## Mg$_{2}$Cd$_{2}$S$_{3}$Te (P3m1), $\mathrm{Sb_{Te}}$ defect, 1 out of 4
HSE results
remark: doubtful
net μ$_{spin}$ per cell: 0.000 μB
largest atomic spin magnetic moment: 0.000 μB

## Mg3Y3RhPd2 (P-62m), (10-10) surface, 6.3 Å film
PBEsol+DMFT results
largest long-lived d-shell local moment in the paramagnetic state: 0.023 μB
largest instantaneous d-shell magnetic moment: 1.025 μB
m*/m$_{band}$: 1.011

## C38-type MnAlGe, $\mathrm{Bi_{Ge}}$ defect, 1 out of 8
r²SCAN results
density of states within about 0.4 eV of the Fermi energy: 0.367 states/eV per atom
near-E$_{F}$ spin polarization: 17.43 %
net μ$_{spin}$ per cell: 20.47 μB
largest atomic spin magnetic moment: 3.048 μB

## TaWS$_{2}$Te$_{2}$ (P$\bar{6}$m2), $\mathrm{Bi_{Te}}$ defect, 1 out of 8
vdW-DF results
density of states within about 0.4 eV of the Fermi energy: 0.500 states/eV per atom

## PdNiGe (P4/nmm), $\mathrm{In_{Ni}}$ defect, 1 out of 8
GGA-PBEsol results
density of states within about 0.4 eV of the Fermi energy: 0.411 states/eV per atom

## Mg3Cd5Te8 (Pm), neutral Mg vacancy (site 3 of 3), 32-atom cell, from the pure elements
r2SCAN+D3(BJ)-ATM results
remark: doubtful: it includes the strain energy of another functional's geometry
defect formation energy: 4.21 eV

## Nb$_{2}$Se (P4/nmm), 2D form, 2 layers thick
DFT-LDA results
calculated E$_{gap}$: 0.00 eV

## Au3Ag7Ga (P3), Ni substituting for Ag (next to 7 Ag, 2 Au and 2 Ga), 1 in 21
r²SCAN results
density of states within about 0.4 eV of the Fermi energy: 0.287 states/eV per atom

## MoNi$_{2}$Cu (P4/mmm)
GGA-PBEsol results
Θ$_{D}$ (elastic): 444.7 K

## Ga$_{4}$N$_{3}$P (R3m), (11$\bar{2}$0) surface, t$_{film}$ = 6.7 Å
HSE results
remark: doubtful: it includes the strain energy of another functional's geometry
surface energy per unit area: 0.86 J m-2

## LaPt$_{3}$Cu$_{2}$ (P6/mmm), $\mathrm{Pt_{i}}^{×}$ defect, 36-atom simulation cell, with respect to the elemental phases
HSE results
remark: doubtful: it includes the strain energy of another functional's geometry
defect formation energy: 0.57 eV

## In$_{2}$GaBP$_{4}$ (Pm), $\mathrm{Ga_{In}}^{×}$ defect (site 1 of 2), 32-atom simulation cell, with respect to the elemental phases
r²SCAN results
defect formation energy: -0.55 eV

## In$_{2}$Te$_{5}$ (Cmc2$_{1}$)
r2SCAN+D3(BJ) results
remark: doubtful
hole effective mass (harmonic mean over directions): 0.380 m0

## MgSc$_{6}$SnN$_{8}$ (P$\bar{4}$2m), $\mathrm{Bi_{Sn}}$ defect, 1 out of 4
r2SCANh results
calculated maximum gap around the Fermi energy: 1.122 eV
calculated ε(lowest unoccupied) − ε(highest occupied): 0.958 eV
net μ$_{spin}$ per cell: 1 μB
largest atomic spin magnetic moment: 0.180 μB

## Zr$_{8}$N$_{3}$O$_{2}$ (C2/m), $\mathrm{Hf_{Zr}}$ defect (next to 2 N and 2 O), 1 out of 16
HSE results
density of states within about 0.4 eV of the Fermi energy: 0.361 states/eV per atom

## Ir4Ni2Pd3 (Immm)
HSE results
mean atomic volume: 13.5 Å^3/atom